First-principles data

| crystal | symmetry | system | method | remark | adsorption energy per F atom relative to ½ F$_{2}$ (negative = bound, no ZPE) [eV] |
|---|---|---|---|---|---|
| Os | P6$_{3}$/mmc, #194 | unsupported (0001) film with a thickness of 0.65 nm, made, 3 atomic layers, with 7.7 F atoms/nm² adsorbed in an ordered layer on the top face | RPBE on rescaled r2SCAN geometries | not checked against measurements | -2.67 |